When orthorhombic In8GaSn2 [Immm, orthorhombic] is calculated with DFT (r2SCAN), the In 5s PDOS at EF (states/eV/In atom) is 0.13, the In 5p PDOS at EF (states/eV/In atom) is 0.27, the Ga 4s PDOS at EF (states/eV/Ga atom) is 0.093, the Ga 4p PDOS at EF (states/eV/Ga atom) is 0.31, the Sn 5s PDOS at EF (states/eV/Sn atom) is 0.097 and the Sn 5p PDOS at EF (states/eV/Sn atom) is 0.34.
We ran DFT (r2SCAN) on orthorhombic Ta7Nb5 [Immm, orthorhombic] and found that its Im ε_inter at ħω = 0.5 eV is 17, its Im ε_inter at ħω = 0.75 eV is 7.4, its Im ε_inter at ħω = 1 eV is 7.1, its Im ε_inter at ħω = 1.25 eV is 8.6, its Im ε_inter at ħω = 1.5 eV is 8.7 and its Im ε_inter at ħω = 2 eV is 8.7.
When monoclinic KLiCeS3 [P21/m, monoclinic] is calculated with r2SCAN+SOC, the r2SCAN band gap with spin-orbit coupling is 1.22 eV.
We ran DFT (r2SCAN) on orthorhombic ScCo2Zn [Cmcm, orthorhombic] and found that its shortest Co–Co distance is 2.36 Å, its first-neighbor distance r(Co–Zn) is 2.56 Å and its first-neighbor distance r(Sc–Co) is 2.62 Å.
When La3Mg7Zn4 [C2/m] is calculated with DFT (r2SCAN), the V/N is 24 Å³ per atom.
We ran r2SCAN+rVV10 on Ca3BiAs [Pmmn] and found that its magnitude of CQ(As) is 19.3 MHz and its highest nuclear quadrupole resonance frequency of arsenic is 11.1 MHz.
When tetragonal Ru4RhPt4 [I4/mmm, tetragonal] is calculated with DFT (r2SCAN), the formation energy from the elements is 0.0 eV per atom.
We ran r2SCAN+U on triclinic Mg2Co3O8 [P-1, triclinic] and found that its θCW is -4.1 K.
In experiments on Al2Si2O5(OH)4 (Cc), the refractive index is 1.56 (dickite, at 589 nm, single listed value). When Al2Si2O5(OH)4 [Cc] is calculated with r2SCAN+rVV10 shifted to the HSE06 gap, the refractive index at 589 nm for light polarized at 9° to a is 1.55, the refractive index at 589 nm for light polarized along b is 1.56 and the index of refraction at 589 nm almost perpendicular to the ab-plane is 1.57.
When tetragonal Ca2Rh5AgSi2 [P4/mbm, tetragonal] is calculated with DFT (r2SCAN), the V/N is 16 Å³ per atom.
We ran DFT (r2SCAN) on tetragonal Cd4SF6 [P42/nmc, tetragonal] and found that its ab-plane effective electron mass is 0.33 m0 and its electron effective mass along c is 0.35 m0.
When C12H18N2O2 [C2/c] is calculated with r2SCAN+rVV10, the magnitude of CQ(N) is 4.58 MHz and the highest nuclear quadrupole resonance frequency of nitrogen is 3.47 MHz.
When hexagonal Ag2HfF6 [P-62m, hexagonal] is calculated with r2SCAN shifted to the HSE06 gap, the static index of refraction (electronic only) is 1.70, the ε∞ is 2.88, the real refractive index (589 nm) is 1.71, the double refraction at long wavelengths is 0.004, the birefringence at 589 nm is 0.005 and the Abbe no. is 64.
When monoclinic C15H17NO5S2 [P21, monoclinic] is calculated with r2SCAN+rVV10, the principal EFG component Vzz at the N site is -6.84 ×10²¹ V/m², the ηQ(N) is 0.37, the magnitude of CQ(N) is 3.38 MHz and the highest nuclear quadrupole resonance frequency of nitrogen is 2.85 MHz.
We ran r2SCAN+rVV10 on TeBr4 [C2/c] and found that its 5s-projected electron count per Te site in the occupied bands is 2.0, its centroid of the occupied Te 5s PDOS (E_VBM = 0) is -10.96 eV, its 5p-projected electron count per Te site in the occupied bands is 2.9, its 4p-projected electron count per Br site in the occupied bands is 5.3 and its centroid of the occupied Br 4p PDOS (E_VBM = 0) is -1.63 eV.
When C36H20N10O10Pb2 [P-1] is calculated with r2SCAN+rVV10, the principal EFG component Vzz at the Pb site is 12.7 ×10²¹ V/m² and the ηQ(Pb) is 0.99.
We ran hybrid DFT (HSE06) on Ni2ScSbO6 [R3] and found that its computed band gap Eg is 4.5 eV.
We ran DFT (r2SCAN) on trigonal SrCaAg2Zn2 [P-3m1, trigonal] and found that its V/N is 24 Å³ per atom.
We ran r2SCAN+rVV10 on rhombohedral Ba8IrPt3 [R-3m, rhombohedral] and found that its stiffness matrix element C11 is 37.5 GPa, its stiffness matrix element C12 is 14.2 GPa, its stiffness matrix element C13 is 9.3 GPa, its stiffness matrix element C33 is 13.9 GPa, its stiffness matrix element C44 is 4.1 GPa and its stiffness matrix element C14 is 1.5 GPa.
We ran r2SCAN+rVV10 shifted to the HSE06 gap on orthorhombic C4H4AgF4N2NbO [Cmce, orthorhombic] and found that its threshold energy for direct absorption of 1 per micrometer is 3.92 eV, its computed absorption edge offset above Eg is 1.15 eV, its threshold energy for direct absorption of 10 per micrometer is 4.73 eV, its direct optical absorption coefficient α at λ = 589 nm is 0.00 per μm and its theoretical maximum power conversion efficiency of a 0.5 μm thick solar cell from direct absorption is 2.7 %.
When Ta2NbW5 [I4/mmm] is calculated with DFT (r2SCAN), the Im ε_inter at ħω = 3 eV is 19 and the Im ε_inter at ħω = 5 eV is 21.
We ran DFT (r2SCAN) on monoclinic NiRu2Pt8 [C2/m, monoclinic] and found that its stiffness matrix element C46 is 3.0 GPa.
We ran DFT (r2SCAN) on tetragonal AcRhAsN [P4/nmm, tetragonal] and found that its total magnetic moment per atom is 0.1 μB per atom.
When BeCr2O4 [Pnma] is calculated with r2SCAN+U, the E(VB) − E(VB−1) in the spin channel of the valence-band maximum is 0.00 eV.
We ran r2SCAN+U+rVV10 on tetragonal CdIn2CrCl6 [I4/m, tetragonal] and found that its first-neighbor distance r(Cr–Cl) is 2.39 Å, its first-neighbor distance r(Cd–Cl) is 2.56 Å and its first-neighbor distance r(In–Cl) is 3.24 Å.
When orthorhombic Na2CeMnS4 [Imma, orthorhombic] is calculated with hybrid DFT (HSE06), the computed smallest valence-to-conduction band separation at the same k-point is 1.39 eV.
We ran DFT (r2SCAN) on orthorhombic Tm2Ni2Al [Immm, orthorhombic] and found that its stiffness matrix element C11 is 173 GPa, its stiffness matrix element C12 is 72.0 GPa, its stiffness matrix element C13 is 86.5 GPa, its stiffness matrix element C22 is 183 GPa, its stiffness matrix element C23 is 57.7 GPa and its stiffness matrix element C33 is 150 GPa.
We ran r2SCAN+rVV10 on TiF4 [P-1] and found that its stiffness matrix element C11 is 72.0 GPa, its stiffness matrix element C12 is 3.7 GPa, its stiffness matrix element C13 is 17.4 GPa, its stiffness matrix element C22 is 29.4 GPa, its stiffness matrix element C23 is 8.2 GPa and its stiffness matrix element C33 is 30.5 GPa.
When rhombohedral CaBi2TiO6 [R3, rhombohedral] is calculated with r2SCAN shifted to the HSE06 gap, the static index of refraction (electronic only) is 2.32, the ε∞ is 5.40, the real refractive index (589 nm) is 2.43, the double refraction at long wavelengths is 0.106, the birefringence at 589 nm is 0.132 and the Abbe no. is 18.
When tetragonal Ca2Pd4AgGa3 [P-4m2, tetragonal] is calculated with DFT (r2SCAN), the Im ε_inter at ħω = 3 eV is 6.9 and the Im ε_inter at ħω = 5 eV is 5.0.
When triclinic C5H4O2N4 [P-1, triclinic] is calculated with r2SCAN+rVV10, the electron density-of-states effective mass is 6.2 m0, the NC (300 K) is 3.9e+20 cm^-3, the energy separation to the next conduction band is 0.07 eV, the hole mass is 5.0 m0, the hole DOS effective mass is 4.8 m0 and the Nv at 300 K is 2.6e+20 cm^-3.
When monoclinic C8H12CuN6O6S2 [P21/c, monoclinic] is calculated with r2SCAN+rVV10, the 3d-projected electron count per Cu site in the occupied bands is 9.3, the centroid of the occupied Cu 3d PDOS (E_VBM = 0) is -2.29 eV, the 2p-projected electron count per C site in the occupied bands is 2.7, the centroid of the occupied C 2p PDOS (E_VBM = 0) is -5.05 eV, the 2p-projected electron count per O site in the occupied bands is 4.5 and the centroid of the occupied O 2p PDOS (E_VBM = 0) is -3.72 eV.